[ωB97M-V//ωB97X-D3(BJ)] gas-phase dissociation ZnH(OMe)⁻ → Zn(OMe)⁻ + H (remark: not checked against measurements; the ion is at best metastable): ΔE_diss(0 K) = 1.68 eV
[ωB97M-V//ωB97X-D3(BJ)] gas-phase dissociation tBu-dad⁻ → (CH3)3CNCHCNC(CH3)3⁻ + H, parent molecule: 1,4-di-tert-butyl-1,4-diazabutadiene (remark: not checked against measurements): ΔE_diss(0 K) = 3.05 eV